* tetragonal Ba2InO3F (P4/nmm, #129), (100) surface, outermost layer Ba2InO3F, subsurface Ba2InO3F: DFT (r2SCAN) outward relaxation of surface In atoms relative to the slab center -0.04 angstrom, outward relaxation of surface F atoms relative to the slab center -0.56 angstrom
* orthorhombic NaAlF4 (sodium tetrafluoroaluminate) (Cmcm, #63), (010) surface, outermost layer Na, subsurface 2 F: DFT (r2SCAN) outward relaxation of surface Na atoms relative to the slab center -0.38 angstrom
* orthorhombic GdScS3 (Pnma, #62), (001) surface, outermost layer 2 S, subsurface S: DFT (r2SCAN) outward relaxation of surface S atoms relative to the slab center -0.07 angstrom
* h-indium manganite (P6_3cm, #185), (11-20) surface, outermost layer Mn3O5, subsurface O: r²SCAN+U outward relaxation of surface O atoms relative to the slab center -0.08 angstrom, outward relaxation of surface Mn atoms relative to the slab center -0.25 angstrom
* tetragonal MnTi2O4 (I4_1/a, #88), (110) surface, outermost layer a half layer of Mn, subsurface O: r²SCAN+U outward relaxation of surface Mn atoms relative to the slab center 0.03 angstrom
* monoclinic AgVOF4 (P2_1/c, #14), (001) surface, outermost layer F, subsurface O: DFT (r2SCAN) outward relaxation of surface F atoms relative to the slab center -0.11 angstrom
* rhombohedral NiGeO3 (R-3, #148), (10-14) surface, outermost layer O, subsurface 2 O: r²SCAN+U outward relaxation of surface O atoms relative to the slab center -0.05 angstrom
* rhombohedral PuS (plutonium monosulfide) (R-3m, #166), (10-11) surface, outermost layer a half layer of S, subsurface Pu: DFT (r2SCAN) outward relaxation of surface S atoms relative to the slab center -0.07 angstrom
* monoclinic Ba(SCN)2 (barium thiocyanate) (C2/c, #15), (001) surface, outermost layer N, subsurface C: DFT (r2SCAN) outward relaxation of surface N atoms relative to the slab center -0.25 angstrom
* tetragonal LaRuBN (P4/nmm, #129), (110) surface, outermost layer a half layer of LaBN, subsurface Ru: DFT (r2SCAN) outward relaxation of surface La atoms relative to the slab center -0.15 angstrom, outward relaxation of surface B atoms relative to the slab center -0.38 angstrom, outward relaxation of surface N atoms relative to the slab center -0.11 angstrom
* orthorhombic YMoB4 (Pbam, #55), (100) surface, outermost layer B (out of YMoB), subsurface B, YMo (out of YMoB), B, B, B, B, YMoB, B, B, YMoB and B: DFT (r2SCAN) outward relaxation of surface B atoms relative to the slab center -0.29 angstrom
* BaAl2O(BO3)2 (R32), (0001) surface, ending in half a plane of Ba over O3B: DFT (r2SCAN) outward relaxation of surface Ba atoms relative to the slab center -0.71 angstrom
* β-tellurium dioxide (Pbca, #61), (106) surface, outermost layer O (out of TeO), subsurface TeO (out of TeO2), O, O (out of TeO2), Te (out of TeO) and TeO: r²SCAN+rVV10 outward relaxation of surface O atoms relative to the slab center -0.03 angstrom
* monoclinic Zr6Rh2N (C2/m, #12), (100) surface, outermost layer Rh, subsurface 2 Zr: DFT (r2SCAN) outward relaxation of surface Rh atoms relative to the slab center -0.11 angstrom
* half-Heusler YAuSn (F-43m), (100) surface, ending in half a plane of Au over YSn: DFT (r2SCAN) outward relaxation of surface Au atoms relative to the slab center -0.55 angstrom
* MnSe (P63mc), (10-10) surface, ending in MnSe over MnSe: DFT (r2SCAN) outward relaxation of surface Mn atoms relative to the slab center -0.81 angstrom, outward relaxation of surface Se atoms relative to the slab center 0.15 angstrom